Calculated properties

Task: estimate the r2SCAN+rVV10 shifted to the HSE06 gap result for Ca₂MgO₂Br₂ (I4/mmm, No. 139).
Answer: refractive index at 589 nm (E ⊥ c) 1.87 and index of refraction along c at a wavelength of 589 nm 1.90

Q: What does r2SCAN+rVV10 shifted to the HSE06 gap give for Ba₄SiI₄ (C2/m, No. 12)?
A: The refractive index (589 nm, nearly ⊥ bc plane) is 1.96, the n (E ∥ b, λ = 589 nm) is 2.09 and the 589 nm refractive index for polarization 5° off the c-axis is 2.18.

Q: What does r2SCAN+U shifted to the HSE06 gap give for NaCuCrCl₆ (C2, No. 5)?
A: The 589 nm refractive index for polarization 35° off the c-axis is 1.80, the n(589 nm) at 38° from the a axis is 1.92 and the n (E ∥ b, λ = 589 nm) is 1.98.

Q: What does r2SCAN shifted to the HSE06 gap give for LiMgVO₄ (Cmcm, No. 63)?
A: The RI at 589 nm (along a) is 1.94, the n (E ∥ b, λ = 589 nm) is 2.01 and the index of refraction along c at a wavelength of 589 nm is 2.00.

Q: What does r2SCAN+rVV10 shifted to the HSE06 gap give for K₄TlBr₅ (I4/m, No. 87)?
A: The refractive index at 589 nm (E ⊥ c) is 1.77 and the index of refraction along c at a wavelength of 589 nm is 1.81.

Q: What does r2SCAN shifted to the HSE06 gap give for Na5AuAs2 (R-3m)?
A: The refractive index at 589 nm (E ⊥ c) is 2.89 and the index of refraction along c at a wavelength of 589 nm is 5.16.

Task: estimate the r2SCAN shifted to the HSE06 gap result for Sc₂TiS₄ (C2/m, No. 12).
Answer: n(589 nm) at 31° from the b axis 2.63, n(589 nm) at 31° from the a axis 3.95 and refractive index at 589 nm approximately along c* 2.97

Task: estimate the r2SCAN+U shifted to the HSE06 gap result for FeCrV4O12 (C2).
Answer: n(589 nm) at 35° from the a axis 2.33, 589 nm refractive index for polarization 15° off the c-axis 2.40 and n (E ∥ b, λ = 589 nm) 2.44

Q: What does r2SCAN+U shifted to the HSE06 gap give for MgCr₂O₄ (Cmcm, No. 63)?
A: The RI at 589 nm (along a) is 2.17, the n (E ∥ b, λ = 589 nm) is 2.15 and the index of refraction along c at a wavelength of 589 nm is 2.15.
When MgCr2O4 (picrochromite, cubic, Fd-3m) is measured, the refractive index is 2 (at 589 nm).

Task: estimate the r2SCAN+rVV10 shifted to the HSE06 gap result for Fr(NH₃)₂NH₂ (C222₁, No. 20).
Answer: RI at 589 nm (along a) 1.64, n (E ∥ b, λ = 589 nm) 1.72 and index of refraction along c at a wavelength of 589 nm 1.62

Q: What does r2SCAN shifted to the HSE06 gap give for BaCuScSeS2 (Cmcm)?
A: The RI at 589 nm (along a) is 2.85, the n (E ∥ b, λ = 589 nm) is 2.70 and the index of refraction along c at a wavelength of 589 nm is 2.95.

Task: estimate the r2SCAN+rVV10 shifted to the HSE06 gap result for Cs₂NbIBr₅ (I4mm, No. 107).
Answer: refractive index at 589 nm (E ⊥ c) 1.98 and index of refraction along c at a wavelength of 589 nm 1.91

Q: What does r2SCAN+U shifted to the HSE06 gap give for Ca3Co2Si4O14 (C2/c)?
A: The RI (589 nm, ⊥ bc plane) is 1.80, the n (E ∥ b, λ = 589 nm) is 1.85 and the index of refraction along c at a wavelength of 589 nm is 1.99.

Q: What does r2SCAN+rVV10 shifted to the HSE06 gap give for Rb₄NaTl₃Br₈ (R-3m, No. 166)?
A: The refractive index at 589 nm (E ⊥ c) is 1.87 and the index of refraction along c at a wavelength of 589 nm is 1.86.

Q: What does r2SCAN+rVV10 shifted to the HSE06 gap give for NaYTeS (R3m, No. 160)?
A: The refractive index at 589 nm (E ⊥ c) is 2.80 and the index of refraction along c at a wavelength of 589 nm is 2.52.

Task: estimate the r2SCAN shifted to the HSE06 gap result for Ba₃Y(BO₃)₃ (R-3, No. 148).
Answer: refractive index at 589 nm (E ⊥ c) 1.77 and index of refraction along c at a wavelength of 589 nm 1.78

Q: What does r2SCAN shifted to the HSE06 gap give for Na₂PdF₄ (P2₁/c, No. 14)?
A: The n(589 nm) at 29° from the a axis is 1.49, the 589 nm refractive index for polarization 33° off the c-axis is 1.58 and the n (E ∥ b, λ = 589 nm) is 1.59.

Q: What does r2SCAN+rVV10 shifted to the HSE06 gap give for RbK₅O₂Cl₂ (Amm2, No. 38)?
A: The RI at 589 nm (along a) is 1.66, the n (E ∥ b, λ = 589 nm) is 1.69 and the index of refraction along c at a wavelength of 589 nm is 1.67.

Task: estimate the r2SCAN+rVV10 shifted to the HSE06 gap result for C8H7NO6 (P21/m).
Answer: n (E ∥ b, λ = 589 nm) 1.47, 589 nm refractive index for polarization 29° off the c-axis 1.79 and n(589 nm) at 40° from the a axis 1.89

Task: estimate the r2SCAN+rVV10 shifted to the HSE06 gap result for RbAg₂InBr₆ (R3, No. 146).
Answer: refractive index at 589 nm (E ⊥ c) 2.06 and index of refraction along c at a wavelength of 589 nm 2.07

Q: What does r2SCAN+rVV10 shifted to the HSE06 gap give for MgIn₂Se₄ (P-1, No. 2)?
A: The n(589 nm) at 14° from the a axis is 2.76, the n(589 nm) at 14° from the b axis is 2.79 and the refractive index at 589 nm approximately along c* is 2.94.

Task: estimate the r2SCAN+rVV10 shifted to the HSE06 gap result for K₂CeEr₂S₆ (C2/m, No. 12).
Answer: refractive index at 589 nm normal to the ab plane 2.13, RI at 589 nm (along a) 2.44 and n (E ∥ b, λ = 589 nm) 2.44

Q: What does r2SCAN+rVV10 shifted to the HSE06 gap give for NaY(IO₃)₄ (Cc, No. 9)?
A: The RI (589 nm, ⊥ bc plane) is 2.01, the n (E ∥ b, λ = 589 nm) is 2.04 and the index of refraction along c at a wavelength of 589 nm is 2.09.

Q: What does r2SCAN+rVV10 shifted to the HSE06 gap give for CsSrAsCl6 (P312)?
A: The refractive index at 589 nm (E ⊥ c) is 1.84 and the index of refraction along c at a wavelength of 589 nm is 1.83.